Computed values

When a Co_Ti center in rutile (titanium(IV) oxide) (charge -2, spin 3/2, about D2h symmetry, nucleus: Co with 6 O at 2.05 to 2.08 Å, part of the defect and with the most spin) is calculated with HSE06 (remark: not checked against measurements), the ⁵⁹Co nuclear quadrupole coupling constant is -102 MHz and the quadrupole asymmetry parameter is 0.17.